Simulation summary

Within r²SCAN+rVV10, Sn3AuSe2 (space group P-3m1) is found to have a mass density of 7.97 g/cm^3, an energy above the lowest-energy combination of other phases of 71 meV/atom, a cohesion energy of 3.56 eV/atom and a D(EF) of 0.28 per eV per atom. Within DD-RSH-CAM with spin-orbit coupling, BiTaO4 (space group Pnna) is found to have a calculated electronic band gap of 4.96 eV. Experimentally, BiTaO4 (phase not stated) has a band gap of 2.7 eV. Within DFT-r2SCAN, Au4Cr (space group I4/m) is found to have a shear modulus G of 38 GPa and an E of 104 GPa. BiErTe3(11-20) surface (space group R3m) (sites: 1) was studied in the study of adsorption in the RPA (on RPBE's orbitals and r²SCAN+rVV10's structures), where its CO adsorption energy (RPA) equals -0.51 eV. Within an independent-particle absorption spectrum (r²SCAN, shifted to HSE06's gap), chalcopyrite silver indium disulfide (gap: HSE06, wavelength: 589, thickness: 500) is found to have a calculated offset of the absorption edge above Eg of 0.11 eV, a n(589 nm) of 2.66 and a birefringence Δn at 589 nm of 0.122. When AgInS2 (I-42d) is measured, the refractive index is 2.5 (chalcopyrite). The (10-12) surface of Pr3P2Se (space group P-3m1) was studied in DFT-r2SCAN, where its r2SCAN molecular adsorption energy of NH3 equals -0.87 eV. Na2PdS2 (space group Cmc21) was studied in HSE06+D3, where its formation energy equals -1.03 eV/atom. hexagonal Bi2Ge2Te5(0001) surface was studied in r²SCAN+D4, where its E_surf equals 0.12 J m-2.